DFT results

r2SCAN run on rhombohedral barium titanate, cobalt in an interstitial position (Coᵢ) (remark: a lower state may be missing; this charge state isn't settled) finished: μ_Co in the PAW sphere at defect charge state q = +4 = 1.93 μB, μ_Co in the PAW sphere at defect charge state q = +3 = 1.57 μB, μ_Co in the PAW sphere at defect charge state q = +2 = 0.96 μB